Computed values

Compound & Symmetry & System & Functional & Remark & Result \\
\hline
orthorhombic BaSrFeO4 & Cmcm & neutral interstitial F atom (F_i), 28-site supercell & DFT-r2SCAN & doubtful: the cells may differ in a second way, such as a distortion that only some of them made, so their differences needn't come from the stated change & D(E) averaged from about 0.4 eV below to about 0.4 eV above EF 0.088 states/eV per atom; spin polarization near the Fermi level 34.87 %; cell spin magnetic moment 16.83 μB \\
monoclinic Sc2TiZnN & P2/m & - & mBEEF & - & D(E) averaged from about 0.4 eV below to about 0.4 eV above EF 0.518 states/eV per atom \\
cubic Hf2RuRh & Fm-3m & Rh-site Fe (Fe_Rh), 1 of 8 replaced & AM05 & - & D(E) averaged from about 0.4 eV below to about 0.4 eV above EF 0.721 states/eV per atom; spin polarization near the Fermi level 3.33 %; cell spin magnetic moment 0.938 μB; maximum site-projected spin moment 0.884 μB \\
2H-TaS2 & P63/mmc & Hf substituting for Ta, 12.5% Hf & rVV10 & doubtful: this method may have relaxed the cell to another structure than the given one & D(E) averaged from about 0.4 eV below to about 0.4 eV above EF 0.619 states/eV per atom \\
trigonal Zr6PdBi2 & P31m & Bi-site Cd (Cd_Bi), 1 of 6 replaced & MS-B86bl & - & D(E) averaged from about 0.4 eV below to about 0.4 eV above EF 0.865 states/eV per atom \\
tetragonal HfZr3NbN5 & I4mm & N-site Se (Se_N) (next to 4 Hf, 1 Nb and 1 Zr), 1 of 25 replaced & DFT-HSE06 & - & D(E) averaged from about 0.4 eV below to about 0.4 eV above EF 0.265 states/eV per atom \\
orthorhombic Y2Pt4Al3Sn & C222 & Pt-site Cu (Cu_Pt) (site 1 of 3), 1 of 12 replaced & DFT-HSE06 & - & D(E) averaged from about 0.4 eV below to about 0.4 eV above EF 0.361 states/eV per atom \\
VRuCoPt & Pmmm & neutral Ru-on-V antisite, 32-atom cell & DFT-PBEsol & - & D(E) averaged from about 0.4 eV below to about 0.4 eV above EF 0.959 states/eV per atom \\
Zr3CN2 & P-6m2 & Si substituting for C, 1 in 6 & DFT-HSE06 & - & D(E) averaged from about 0.4 eV below to about 0.4 eV above EF 0.214 states/eV per atom \\
tetragonal dinickel boride (Ni2B) & I4/mcm & - & DFT (LDA) & - & D(E) averaged from about 0.4 eV below to about 0.4 eV above EF 0.658 states/eV per atom \\
tetragonal V12MoWMn2 & I4/mmm & - & DFT-r2SCAN & - & D(E) averaged from about 0.4 eV below to about 0.4 eV above EF 1.192 states/eV per atom; mixing energy relative to V6MoMn and V6WMn in the P4/mmm structure -0.304 meV atom⁻¹ \\
Sr2In & I4/mmm & - & DFT-r2SCAN & - & D(E) averaged from about 0.4 eV below to about 0.4 eV above EF 0.687 states/eV per atom \\
SmCoGa5 & P4/mmm & - & DFT-HSE06 & not the ground state & D(E) averaged from about 0.4 eV below to about 0.4 eV above EF 0.307 states/eV per atom; spin polarization near the Fermi level 22.28 %; maximum site-projected spin moment 5.164 μB \\
orthorhombic Pd13Au3 & Amm2 & - & DFT-PBEsol & - & D(E) averaged from about 0.4 eV below to about 0.4 eV above EF 1.531 states/eV per atom \\
V2GaC & P63/mmc & Pb substituting for Ga, 1 in 8 & r2SCAN+SOC & - & D(E) averaged from about 0.4 eV below to about 0.4 eV above EF 0.597 states/eV per atom \\
trigonal InAuCuBi & P3m1 & neutral missing Au atom (v_Au), 36-site supercell & DFT-r2SCAN & - & D(E) averaged from about 0.4 eV below to about 0.4 eV above EF 0.366 states/eV per atom \\
tetragonal ScPd7P2 & I4/mmm & Pd-site Pt (Pt_Pd) (10-fold site), 1 of 35 replaced & mBEEF & - & D(E) averaged from about 0.4 eV below to about 0.4 eV above EF 0.351 states/eV per atom \\
monoclinic La5P4S & C2/m & P-site As (As_P) (site 1 of 2), 1 of 12 replaced & DFT-PBEsol & - & D(E) averaged from about 0.4 eV below to about 0.4 eV above EF 0.238 states/eV per atom \\
triclinic Zr2TaMoC4 & P1 & neutral interstitial H atom (H_i), 32-site supercell & DFT-r2SCAN & - & D(E) averaged from about 0.4 eV below to about 0.4 eV above EF 0.291 states/eV per atom \\
triclinic SrLaGa2 & P-1 & Ga-site In (In_Ga) (8-fold site), 1 of 16 replaced & AM05 & - & D(E) averaged from about 0.4 eV below to about 0.4 eV above EF 0.867 states/eV per atom \\
hexagonal Ca2AuCuP2 & P-6m2 & neutral Au-on-Ca antisite defect (Au_Ca), 24-site supercell & DFT-r2SCAN & doubtful: the average over energy may be far from the value at the Fermi level itself, and can even change the other way & D(E) averaged from about 0.4 eV below to about 0.4 eV above EF 0.110 states/eV per atom \\
monoclinic SnSi2Ge3 & P2_1 & neutral Sn-on-Si antisite defect (Sn_Si) (site 2 of 2), 24-site supercell & DFT-r2SCAN & - & D(E) averaged from about 0.4 eV below to about 0.4 eV above EF 0.070 states/eV per atom \\
tetragonal Ca2Pd4CuAs3 & P-4m2 & neutral Ca-on-Pd antisite defect (Ca_Pd) (site 2 of 3), 30-site supercell & DFT-PBEsol & - & D(E) averaged from about 0.4 eV below to about 0.4 eV above EF 0.406 states/eV per atom \\
orthorhombic Mo2Ir5Pt & Amm2 & Mo-site Nb (Nb_Mo) (site 2 of 2), 1 of 8 replaced & DFT-PBEsol & - & D(E) averaged from about 0.4 eV below to about 0.4 eV above EF 0.693 states/eV per atom \\